DD-PBE0 on HSE06 geometries predicts that Zr on La's site next to interstitial O in hexagonal La2O3 [P-3m1] (charge +2, spin 1/2, about C1 symmetry, nucleus: La with 8 O at 2.30 to 2.88 Å, 2.88 Å from the atom with the most spin) (remark: the isotropic part lacks core polarization) has a ¹³⁹La Fermi contact hyperfine coupling of -13.9 MHz and an anisotropic ¹³⁹La hyperfine coupling constant b (A∥ = a + 2b) of -1.66 MHz.